Calculated properties

HSE06@PBE run on Al8Te4Se3S (P3m1, trigonal), -2.4% biaxial strain parallel to (0001) finished: theoretical direct band gap = 2.052 eV
LDA run on AgAs2 (Pnnm, orthorhombic) finished: density of electronic states g(E) within roughly 0.2 eV on either side of the Fermi level = 0.257 states/eV per atom